- amorphous Ta2O5, F on O's site, mean over sites, Fermi level at the valence band's top, against F2 molecules and O2 molecules: HSE06 (remark: this method failed its lab check; a learned potential made the glass; the carrier often lies away from the defect) formation energy (charge -1) 5.11 eV
- glassy Si40N40O20, Cl interstitial, site-averaged, E_F at the VBM, chemical potential referenced to molecular Cl2: r2SCAN (remark: the same calculation in HSE06 failed its lab check in oxides; a learned potential made the glass) formation energy (charge +1) 1.32 eV, formation energy (charge 0) 1.62 eV, formation energy (charge -1) 2.05 eV
- glassy O66.67Ge33.33, Cu interstitial, site-mean value, electron chemical potential at the VBM, atomic chemical potential from face-centered cubic Cu: r2SCAN (remark: the same calculation in HSE06 failed its lab check; a learned potential made the glass) formation energy (charge +2) -2.08 eV, formation energy (charge +1) -1.38 eV, formation energy (charge 0) 2.09 eV, formation energy (charge -1) 5.21 eV
- glassy Al42.86O42.86N14.29, C at the N position, site average, E_F − E_V = 0, references: C (graphite), N2 (molecule): r2SCAN (remark: the same calculation in HSE06 failed its lab check in oxides; a learned potential made the glass) formation energy (charge +2) 3.02 eV, formation energy (charge +1) 3.52 eV, formation energy (charge 0) 4.47 eV, formation energy (charge -1) 6.02 eV
- amorphous La2Si2O7, Pt on Si's site, mean over sites, Fermi level at the valence band's top, against fcc Pt and Si: r2SCAN (remark: the same calculation in HSE06 failed its lab check; a learned potential made the glass) formation energy (charge +1) 8.36 eV, formation energy (charge 0) 8.91 eV, formation energy (charge -1) 10.24 eV, formation energy (charge -2) 12.11 eV, formation energy (charge -3) 15.36 eV, formation energy (charge -4) 18.18 eV
- glassy O45.45Hf18.18Si18.18N18.18, P at the Si position, averaged across sites, E_F - E_VBM = 0 eV, reservoirs: black phosphorus and elemental silicon: r2SCAN (remark: the same calculation in HSE06 failed its lab check in oxides; a learned potential made the glass) formation energy (charge +1) 0.19 eV, formation energy (charge 0) 3.23 eV, formation energy (charge -1) 5.13 eV
- glassy O66.67Hf16.67Si16.67, Fe at the Hf position, average over sites, Fermi level at the valence band maximum, μ_Fe from bcc Fe and μ_Hf from hcp Hf: r2SCAN (remark: the same calculation in HSE06 failed its lab check; a learned potential made the glass) formation energy (charge +1) 7.50 eV, formation energy (charge 0) 7.44 eV, formation energy (charge -1) 8.60 eV, formation energy (charge -2) 11.74 eV, formation energy (charge -3) 16.51 eV
- amorphous SnO2, Nb on Sn's site, mean over sites, Fermi level at the valence band's top, against bcc Nb and grey Sn: r2SCAN (remark: the same calculation in HSE06 failed its lab check; a learned potential made the glass) formation energy (charge +1) -5.73 eV
- glassy O62.5Al25Hf12.5, Rh at the Al position, E_F = E_VBM, μ_Rh = E(fcc Rh), μ_Al = E(fcc Al), energies per atom, average over sites: r2SCAN (remark: the same calculation in HSE06 failed its lab check; a learned potential made the glass) formation energy (charge +1) 6.12 eV, formation energy (charge 0) 7.03 eV, formation energy (charge -1) 9.28 eV, formation energy (charge -2) 12.63 eV
- amorphous Ga2O3, Cd on Ga's site, mean over sites, Fermi level at the valence band's top, against hcp Cd and α-Ga: r2SCAN (remark: the same calculation in HSE06 failed its lab check; a learned potential made the glass) formation energy (charge 0) 3.93 eV, formation energy (charge -1) 4.51 eV
- glassy O66.67Te33.33, Cl interstitial, site-averaged, E_F at the VBM, chemical potential referenced to molecular Cl2: r2SCAN (remark: the same calculation in HSE06 failed its lab check; a learned potential made the glass) formation energy (charge +1) -0.81 eV, formation energy (charge 0) 0.62 eV, formation energy (charge -1) 0.85 eV
- glassy O60Al40, Hf at the Al position, average over sites, Fermi level at the valence band maximum, relative to hcp Hf and fcc Al metals: r2SCAN (remark: the same calculation in HSE06 failed its lab check; a learned potential made the glass) formation energy (charge +1) -2.42 eV, formation energy (charge 0) 1.69 eV, formation energy (charge -1) 5.69 eV
- amorphous In2O3, W on In's site, mean over sites, Fermi level at the valence band's top, against bcc W and tetragonal In: r2SCAN (remark: the same calculation in HSE06 failed its lab check; a learned potential made the glass) formation energy (charge +3) -5.48 eV
- glassy Al50N50, O at the N position, site-averaged, E_F − E_VBM = 0, reservoirs: O2 molecules and N2 molecules: r2SCAN (remark: the same calculation in HSE06 failed its lab check in oxides; a learned potential made the glass) formation energy (charge +1) -4.03 eV, formation energy (charge 0) -1.74 eV, formation energy (charge -1) 0.58 eV
- amorphous InGaZnO4, Cu interstitial defect, averaged over sites, Fermi level at the valence band maximum, referenced to fcc Cu: r2SCAN (remark: the same calculation in HSE06 failed its lab check; a learned potential made the glass) formation energy (charge +3) -1.85 eV, formation energy (charge +2) -1.90 eV, formation energy (charge +1) -0.80 eV
- amorphous HfO2, interstitial B, mean over sites, Fermi level at the valence band's top, against α-rhombohedral B: r2SCAN (remark: the same calculation in HSE06 failed its lab check; a learned potential made the glass) formation energy (charge +3) -7.64 eV, formation energy (charge +2) -4.03 eV, formation energy (charge +1) -1.09 eV